First-principles data

TiGe [F-43m] / PBEsol (remark: doubtful: the gap is so narrow that the bands may be crossed or inverted) / calculated energy gap: 0.13 eV
perovskite-type LaRh3B, +0.75% [001] uniaxial strain / revPBE / density of states within about 0.2 eV of the Fermi energy: 0.783 states/eV per atom / strain-induced change in total energy: 0.603 meV per atom / applied uniaxial stress (σ > 0 for tension): 1.575 GPa
Sn2BiTaO6 [I4/m, tetragonal] / LDA / lowest q = 0 optical phonon frequency ν_opt (minus sign if imaginary): -195.2 cm-1
MgZnO2 [P3m1] / PBE+D3(BJ) (remark: without LO-TO splitting) / maximum zone-center phonon frequency (no LO-TO splitting): 533 cm-1
Li4SiO4 [P-1, triclinic] / MACE-MPA-0 (machine-learned potential) / mean atomic volume: 9.6 Å³/atom
ZrN [P63/mmc], -1% biaxial strain in the (11-20) plane / PBEsol (remark: doubtful) / Fermi velocity averaged over the Fermi surface: 4.787 10⁵ m/s
Pt8GeSi3 [P2/m, monoclinic] / PET-OMAD-S (machine-learned potential) / G_H: 54.38 GPa / modulus of elasticity (Hill average): 150.3 GPa
TiWAl2Co2 [P-4m2] / PBE / ΔE_f: -0.24 eV atom⁻¹